Calculated properties

## zincblende zinc selenide (No. 216), defect pair of a vacant Zn site and an interstitial H atom, charge -1, atom: Se with 1 H at 1.48 Å and 3 Zn at 2.50 to 2.51 Å, 1.5 Å from the defect
r2SCAN results
ground-state q$_{Bader}$(Se): -0.38 e
change in Se Bader charge relative to the perfect crystal: 0.42 e